DFT results

K5AuI4 [#12] by PET-OMAD-S (machine-learned potential) => volume 41.7 Å³ per atom